r2SCAN+rVV10 gives HfO2 (polar orthorhombic Pca2₁) doped with Sc on 6.25% of the cation sublattice and charge-balanced by vacancies on 1.56% of O sites ((111) film with εxx = εyy = -3% in the film plane, one Hf30Sc2O63 SQS supercell, all polar units switched together via the tetragonal phase) an average relative displacement of anions and cations on polarization reversal of 0.566 Å and an effective charge of an anion over its travel of -1.96 e.